Calculated properties

## Ru6V5Si (space group Cmmm), (0 1 0) surface, slab thickness = 6.3 Å
DFT-r2SCAN results
work function Φ: 4.9 eV